DFT results

Within r²SCAN, Cu1 La1 N1 Si1 (P4/nmm, tetragonal) is found to have a perceptual lightness L* of 65, an a* (CIELAB colour) of 8, a b* of 7 and a C*ab of 11.

Within r2SCAN+U, F6 Fe1 Sn1 (P-1, triclinic) is found to have a CBM effective mass of 0.62 m_0.

Within r²SCAN, B2 Gd1 Na3 O6 (P21/c, monoclinic) is found to have a ⟨V_Bader⟩(Na) of 8.5 Å³, a ⟨V_Bader⟩(Gd) of 14.1 Å³, a ⟨V_Bader⟩(B) of 1.8 Å³ and a ⟨V_Bader⟩(O) of 16.5 Å³.

Within r²SCAN, Ga2 Sn3 Y3 (Cmcm, orthorhombic) is found to have an atomic volume of 24.1 Å³ per atom.

K2Li2ThS4 (C2/m) was studied in r2SCAN+SOC, where its valence-band spin splitting equals 0.00 meV, its valence-band spin-splitting coefficient α equals 0.00 eV Å, its conduction band spin-splitting energy equals 0.00 meV and its spin-splitting strength α in the conduction band equals 0.00 eV Å.

Within r2SCAN+SOC, Cd2 Cs2 F7 Tl1 (I4/mmm, tetragonal) is found to have a valence-band spin splitting of 0.00 meV, a valence-band spin-splitting coefficient α of 0.00 eV Å, a conduction band spin-splitting energy of 0.00 meV and a spin-splitting strength α in the conduction band of 0.00 eV Å.

Cs2Cu2Si8O19 (P21/m) was studied in r2SCAN+U, where its 2p orbital population per O atom (occupied states) equals 5.2 and its VBM-referenced center of mass of the occupied O 2p partial DOS equals -3.32 eV.

Within r²SCAN, Co2 Ir2 Ta1 Zn2 Zr1 (P-4m2, tetragonal) is found to have an optical dielectric constant (real part, 633 nm) of 11 and an imaginary part of the dielectric function at 633 nm of 18.

Ce2 Pu1 Rb2 S6 (C2/m, monoclinic) was studied in r2SCAN+rVV10, where its magnetic moment at the Ce site equals 0.64 μB and its magnetic moment at the Pu site equals 4.60 μB.

Within r2SCAN+U, F4 Fe1 Ni1 (Pnc2, orthorhombic) is found to have a crystal density of 4.56 g/cm3.

Al1 Bi1 Ge1 O5 (Pbam, orthorhombic) was studied in r²SCAN, where its me* along a equals 0.45 m_0, its c-axis electron effective mass equals 0.48 m_0 and its electron m* (∥ b) equals 0.89 m_0.

Within r²SCAN, Cu3 K2 P2 Rb1 (R-3m, rhombohedral) is found to have a calculated smallest valence-to-conduction band separation at the same k-point of 1.51 eV.